Computed values

Calculations on PbLu2O4 (#63) with HSE06 yield a highest Gamma-point phonon wavenumber of the calculated cell of 551.1 cm⁻¹.

Calculations on AlWN3 (Ama2) with r2SCAN yield an orientationally averaged effective hole mass (harmonic average) of 1.658 m_e.

With PBEsol, we obtain for ordered Rb0.8K0.2H (#166) a lowest zone-centre optic mode frequency (negative when imaginary) of 33.88 cm⁻¹, an orientationally averaged electronic relative permittivity εr,∞ of 2.943, a long-wavelength refractive index n∞ averaged over polarisation directions of 1.716 and an optical anisotropy Δn (ne − no) of 0.001.

Calculations on Pt8AgAu (#10) with PBEsol yield a bulk modulus B of 254 GPa.

With N12, we obtain for Cu2ZnSnS4 (I-42m) (+1.5% uniaxial strain along [100]) a strain energy Es of 0.654 meV/atom and a uniaxial stress (tension positive) of 0.824 GPa.

Calculations on HfNiP (#187) (-1.2% biaxial strain parallel to (0001)) with r2SCAN yield a DOS near EF (about ±0.2 eV) of 0.496 states/eV per atom, a mean carrier speed at the Fermi energy of 4.572 10⁵ m/s, a strain energy Es of 5.291 meV/atom and a mean in-plane normal stress in the tension-positive convention of -5.321 GPa.

With MS1, we obtain for TiSi3C4 (#25) (-0.5% biaxial strain parallel to (001)) a calculated smallest valence-to-conduction band gap at the same k-point of 1.835 eV.

Calculations on WMoRuPt (#47) with r2SCAN+SOC yield a formation energy per atom of -0.2 eV atom⁻¹.

Calculations on Rb2PdTeSe (#44) with r2SCAN+D3(BJ)-ATM (remark: doubtful) yield an orientationally averaged effective hole mass (harmonic average) of 1.132 m_e.

In experiments on CrSi2 (P6222), the band gap is 0.35 eV (C40, thermal gap, resistivity and Hall effect). Calculations on C40 CrSi2 (#180) with r2SCAN yield a calculated band-gap energy of 0.6 eV.

With PBEsol, we obtain for K4AgCl5 (#166) a me* of 0.60 m_e.

Calculations on Sn2GePb5 (#6) with PET-OMat-S (machine-learned potential) yield a volume per atom of 39 Å^3/atom.